DFT results

one N atom replacing one O atom in amorphous In-Ga-Zn oxide (In:Ga:Zn atomic ratio 1:2:1) (O site, pre-defect bonds 1.85/1.86 Å to Ga and 2.22 Å to In, EF = EC, vs. ½N₂ and ½O₂) was studied in HSE06 (relaxed in HSE06) (remark: a learned potential made the glass; not checked against measurements, and a related check on crystals missed; one site in one model), where its defect formation energy, q = 0 equals 4.59 eV.

Within HSE06 on r2SCAN geometries, an In atom (bonded to 5 O; to 6 O without the defect; 2.17 Å from the defect) at an O vacancy holding one H (charge -1; as H on metal; the missing O was bonded to 3 In and 1 Ga; nearest metals In at 1.6 Å, In at 1.8 Å, In at 2.2 Å, Zn at 3.5 Å and Ga at 3.6 Å) in amorphous InGaZnO4 (remark: such values missed their lab check, which had only other elements; a learned potential made the glass; metals trap two of the electrons, and in HSE06 such forms are almost never as stable as charge +1) is found to have a C_Q(¹¹⁵In) of -166 MHz.

Within scalar-relativistic MP2, a free pair of neutral cadmium and lanthanum atoms (pair energy minus the sum of the isolated-atom energies, lowest state found) (remark: not checked against measurements; less sure, as one determinant describes the pair poorly) is found to have a V(r = 2.2 Å) of 3.216 eV.

As on O's site in monoclinic ZrO2 (space group P21/c) (charge 0, spin 1/2, on the O site with 3 Zr at a mean 2.09 Å, about C1 symmetry, nucleus: As with 4 Zr at 2.49 to 2.83 Å and 3 O at 2.60 to 2.81 Å, part of the defect and with the most spin) was studied in PBEsol on HSE06 geometries (remark: this charge is never the stable one), where its ⁷⁵As nuclear quadrupole coupling constant equals 244 MHz and its ∫(ρ↑ − ρ↓) dV over the atom's Voronoi cell equals 0.503 electrons.

Within ωB97X-D3(BJ), gaseous Ni(OMe)2⁺ (quartet, cation of: dimethoxonickel) (remark: a ground state's spin is unsure) is found to have a shortest center-to-ligand Ni-O distance of 1.699 Å, a max. central atom-ligand distance d(Ni-O) of 1.751 Å and a θ(O–Ni–O) of 169 °.

Within r2SCAN, the fluorine-nitrogen pair (FO–NO) in HfZrO₄ (hafnium zirconium oxide) (space group Pc) (polar orthorhombic phase, Hf and Zr in alternate (001) planes, charge +2, at a 3-fold site of O, C1 symmetry, atom: the defect's N, with 1 O, 2 Zr and 1 Hf as neighbours) (remark: the structure may be metastable in r2SCAN) is found to have a maximum eigenvalue of the atom's 3×3 on-site Hessian block (all other atoms frozen) of 23.7 eV/Å², a middle eigenvalue of the on-site force-constant matrix with all other atoms held fixed of 13.7 eV/Å² and a self-force constant along the softest principal axis with the rest of the lattice frozen of 9.35 eV/Å².

Within r2SCAN-D4/SMD//B3LYP-D4, the cleavage of the Ti–O bond by aqueous HF₂⁻ in the Ti(OH)₂F-OTi(OH)₃ cluster model of TiO₂ (3 extra explicit H2O, [etchant] = 1 M, incoming ligand coordinates to the metal first) (remark: this method missed its lab check; the metal has fewer neighbors than in many solids, so may react far more easily than its film; the metal may hold too few waters; ωB97M-V's barriers on metals are below measured ones; forms with a further bridge, which can be much lower, were left out) is found to have a maximum Gibbs energy rise from the reactants or any minimum to a later transition state at 25 °C of 55.2 kJ/mol and a lg(k/s⁻¹) per bond from Eyring theory at 25 °C and c(etchant) = 1 mol/L of 3.1.

an isolated pair of neutral K atoms (lowest electronic state found, relative to the separate atoms) was studied in scalar-relativistic LDA (remark: not checked against measurements), where its V(r = 3 Å) equals -0.346 eV and its V(r = 3.25 Å) equals -0.533 eV.

Within HSE06, Y₅Ge₃ (yttrium germanide) (space group P6₃/mcm) (r²SCAN geometry) is found to have a resistivity–mean free path product for transport along a, constant-λ approximation of 52.0 ×10⁻¹⁶ Ω m², a ρ₀λ product along c (constant mean free path approximation) of 32.7 ×10⁻¹⁶ Ω m² and a product of bulk resistivity and electron mean free path ρ0λ (constant λ, conductivity averaged over directions) of 43.4 ×10⁻¹⁶ Ω m².

Within ωB97X-D3(BJ), the metathesis reaction BCl₃ + SiH₂I₂ → BCl₂I + SiH₂ClI in the gas phase is found to have a ΔS of reaction at 1 bar and 298 K of 16.7 J/(mol K) and a reaction zero-point energy change ΔE_ZPE of -0.2 kJ/mol.

Within B2GP-PLYP-D3(BJ)//ωB97X-D3(BJ), the gas-phase dissociative electron attachment e⁻ + AlMe2(CH2tBu) → AlMe2⁻ + CH2tBu (remark: not checked against measurements) is found to have a thermodynamic threshold (T = 0 K) of 2.51 eV.

Within r2SCAN+rVV10, a free-standing (0001) film of 5 cation layers cut from layered hexagonal (P63/mmc) ZnO (bare slab, Miller indices for a 3.4 × 3.4 × 4.4 Å cell) (remark: not checked against measurements; the k-mesh can miss a band edge) is found to have an energy from the valence band maximum to the vacuum level (average of both surfaces) of 5.78 eV, an electron affinity averaged over both surfaces of 4.12 eV and a calculated E_gap (counting any surface states) of 1.7 eV.

a free pair of neutral yttrium and barium atoms (pair energy minus the sum of the isolated-atom energies, lowest state found) was studied in scalar-relativistic ωB97M-V (remark: not checked against measurements), where its V(r = 0.35 Å) equals 8367.3 eV, its V(r = 0.4 Å) equals 5737.8 eV, its V(r = 0.45 Å) equals 4116.6 eV, its V(r = 0.5 Å) equals 3059.8 eV, its V(r = 0.6 Å) equals 1766.1 eV and its V(r = 0.7 Å) equals 1035.9 eV.

Within ωB97X-D3(BJ), the gas-phase ZrF₄ + SiH₃ → ZrF₃ + SiH₃F abstraction transition state (doublet PES) is found to have a distance between the Zr and F atoms of the bond being broken of 2.14 Å, a breaking-bond Zr-F MBO of 0.40, an incipient Si–F bond distance of 1.88 Å and a Mayer bond order of the incipient Si···F bond of 0.54.

Within r2SCAN on r2SCAN+rVV10 geometries, reacted H2O2 (split into 2 × OH (on Mo)) on Mo(110), with half a layer of O in threefold hollows (2×1) (coverage 0.89 per nm²) (remark: other products may be lower) is found to have a work function (WF) of the surface with the adsorbed species of 4.50 eV.

A C atom (in C10H24N3W; bonded to N and 3 C; one of 2 alike) of the adsorbed product of the step O-H* + W(NtBu)2(NMe2)2 → O-W(NtBu)2(NMe2)* + HNMe2 on α-cristobalite SiO₂ (101) with silanol number αOH = 4.9 nm⁻² (single silanols) (at a coverage of 0.61/nm²) was studied in r2SCAN ΔSCF on r2SCAN+rVV10 geometries (remark: not checked against measurements; the product may have lower forms), where its core-level C 1s binding-energy shift (relative to C bonded to N and 3 C in gaseous W(NtBu)2(NMe2)2) equals 0.16 eV, its initial-state part of the C 1s shift (relative to C bonded to N and 3 C in gaseous W(NtBu)2(NMe2)2) equals 0.65 eV and its final-state (screening) part of the C 1s shift (relative to C bonded to N and 3 C in gaseous W(NtBu)2(NMe2)2) equals -0.49 eV.

perovskite (SrTiO₃)_8 containing 1 Ti-site In and 1 O-site F (lowest-energy config. found, stress = 0, SG P1, pseudocubic a ≤ b ≤ c) was studied in PBEsol (remark: the same calculation in PBEsol on the r2SCAN+rVV10 structure missed its lab check), where its high-frequency dielectric constant along a equals 5.61, its optical dielectric constant along the b axis equals 5.57 and its high-frequency relative permittivity parallel to the c axis equals 5.32.

MoP₄ (molybdenum phosphide) (space group C2/c) (r²SCAN geometry, a < c < b setting) was studied in r2SCAN with spin–orbit coupling + Boltzmann transport with a constant mean free path (remark: the same calculation in r2SCAN missed its lab check; its Fermi surface is small, so slight doping could change this greatly), where its apparent Hall density at T = 295 K based on the magnitude of the average RH equals 0.132 ×10²² cm⁻³ and its Hall mobility at 295 K divided by the mean free path in nm equals 2.70 cm² V⁻¹ s⁻¹.

a free pair of neutral hydrogen and barium atoms (head-on impact, CM-frame energies, lowest electronic state obtained) was studied in scalar-relativistic r2SCAN (remark: not checked against measurements), where its closest-approach distance at 1000 eV equals 0.2156 Å and its closest-approach distance at 3000 eV equals 0.115 Å.

Within ωB97M(2)//PBE0-D3(BJ), the gas-phase reaction SiH3(StBu) → SiH3 + StBu (remark: not checked against measurements) is found to have a BDE at 298 K of 355.8 kJ/mol.

Within r2SCAN-D4//ωB97X-D3(BJ), Ga(NH₂)₂⁺ formation from gas-phase GaH(NH₂)₂ (e⁻ + GaH(NH₂)₂ → Ga(NH₂)₂⁺ + H + 2e⁻) (remark: not checked against measurements) is found to have a thermodynamic threshold (T = 0 K) of 10.17 eV.

Within r2SCAN, an O atom (bonded to 2 In and 1 Zn; to 2 In and 2 Zn without the defect; 2.07 Å from the defect) at interstitial H (charge +1; as a hydroxyl; nearest metals In at 2.6 Å, In at 2.6 Å, Zn at 2.7 Å, Zn at 2.8 Å and Zn at 3.0 Å) in amorphous indium zinc oxide with an atomic In:Zn ratio of 2:1 (remark: such values missed their lab check; a learned potential made the glass; includes a lasting rearrangement of the glass) is found to have a ¹⁷O quadrupolar coupling constant C_Q of 3.08 MHz and an asymmetry parameter η of the electric field gradient tensor of 0.80.

gaseous Ru(OH)4 (name: tetrahydroxoruthenium) was studied in PBE0-D3(BJ)//ωB97X-D3(BJ) (remark: not checked against measurements), where its VIE equals 9.00 eV, its adiabatic ionization energy equals 8.52 eV, its E(neutral) − E(anion) with both at the neutral equilibrium geometry equals 0.48 eV, its adiabatic electron affinity (AEA) equals 2.50 eV and its vertical detachment energy of the anion equals 2.90 eV.

Within HSE06, tetragonal (P42/nmc) HfO2 with Co on 6.25% of the cation sites and compensating vacancies on 3.12% of the O sites (stress-free, one quasi-random Hf30Co2O62 cell) (remark: the same calculation in r2SCAN+rVV10 missed its lab check; the tetragonal cell is distorted, and is tetragonal only on average) is found to have a mean strain-clamped static permittivity, electronic plus ionic of 32.2, a smallest principal static relative permittivity, strain-clamped of 18.9, a median principal value of the static relative permittivity tensor, constant strain of 29.9 and a highest principal static relative permittivity at constant strain of 47.7.